Calculated properties

Ta2RuAl3(10-10) in P63/mmc, hexagonal, 13.3 Å thin film / DFT-r2SCAN / surface energy: 2.0 J/m2
Ti2CSi in P63/mmc, neutral C interstitial, 32-atom cell, from the pure elements / optB88-vdW (remark: doubtful: it includes the strain energy of another functional's geometry) / formation energy: 0.7 eV
ScPd6Ga2(110) in C2/m, monoclinic, 7.7 Å thin film / DFT-HSE06 / calculated band gap: 0.0 eV
Ta5Mo2 in R-3m, (0001) surface, 6.5 Å film / TM / density of states within about 0.2 eV of the Fermi level: 1.558 states/eV per atom
Pt3Cu4(001) in I4/mmm, tetragonal, 12.1 Å thin film / DFT-r2SCAN / density of states within about 0.2 eV of the Fermi level: 0.580 states/eV per atom
AuAg2Sn4(001) in C2/m, monoclinic, 11.0 Å thin film / DFT-PBEsol / surface energy: 0.7 J/m2
K2NaBi in P63/mmc, neutral K vacancy, 32-atom cell, from the pure elements / PET-OMat-S (machine-learned potential) / formation energy: 0.8 eV
ScZr9In2 in P4/mmm, tetragonal, Cd at the In position, 1-in-8 replacement / PET-OMat-S (machine-learned potential) / substitution energy: 0.6 eV